Simulation summary

Within r2SCAN, NbTa4Ge3 [I4/mcm] is found to have a V/N of 16.6 Å3/atom.
Within r²SCAN+U, PdNiF6 [R-3] is found to have a V/N of 11.7 Å3/atom.
Sr3Zn3Al2 [Cmcm] was studied in r2SCAN, where its V/N equals 26.0 Å3/atom.
CuBi2Se3Cl [P2_1/m] was studied in r²SCAN+rVV10, where its V/N equals 25.2 Å3/atom.